Simulation summary

With DFT-r2SCAN, we obtain for RuSi (ruthenium monosilicide) in Pm-3m, #221 ((110)[001] shear with a fixed superimposed hydrostatic pressure of 8 GPa, other stresses relaxed to their hydrostatic values, stress and strain in excess of the hydrostatic preload) (remark: past the first instability in r2SCAN) a strain enthalpy at 14% shear strain of 77.7 meV atom⁻¹, a strain enthalpy at 17.5% shear strain of 119.9 meV atom⁻¹, a strain enthalpy at 21% shear strain of 167.1 meV atom⁻¹, a strain enthalpy at 24.5% shear strain of 216.6 meV atom⁻¹, a strain enthalpy at 28% shear strain of 266.8 meV atom⁻¹ and a strain enthalpy at 31.5% shear strain of 316.9 meV atom⁻¹.

Calculations on oxygen interstitial (O_i) in a-In-Ga-Zn-O with In:Ga:Zn = 2:1:2 with HSE06 (relaxed in HSE06) (remark: a learned potential made the glass; not checked against measurements, and a related check on crystals missed) yield a standard deviation of the effective correlation energy (U) among sites of 0.21 eV.

Calculations on the band of the bend of OH bonded to Ga and In (the lower in wavenumber of 2 such; one mode per cell) at the reacting site before the step O-MoO2Cl* + H2O → O-MoO2(OH)* + HCl (earlier: MoO2Cl2 binds at O-H and loses Cl as HCl) on amorphous InGaZnO4 with 6.9 OH per nm² (1.2 nm² cell) with DFT-PBEsol (remark: not checked against measurements; one small patch, and a learned potential made the glass; rough, from few k-points) yield an infrared intensity per cell, sum of the two in-plane polarizations of 47 km/mol.

With r2SCAN on r2SCAN+rVV10 geometries, we obtain for a Cl atom (in Cl5W; bonded to W; Cl-W 2.34 Å) of reacted WCl6 (split into Cl5W (on Hf and O) and Cl (on Hf)) on bare monoclinic HfO2(-111) (coverage 0.76 per nm²) (remark: other products may be lower) a ground-state q_Bader(Cl) of -0.50 e.